Simulation summary

rhombohedral Ti$_{2}$PSe$_{2}$ (space group No. 166), 2D sheet, 2L | LDA (VWN) | density of states within about 0.2 eV of the Fermi level 0.415 states/eV per atom
YCu3Ga2 (space group Cmmm), Ag substituting for Cu (8-fold site), 1 in 18 | DFT-HSE06 | substitution energy 0.42 eV